[DFT-PBEsol] Al₂InNP₂ (I4̄m2): E_form = -0.48 eV/atom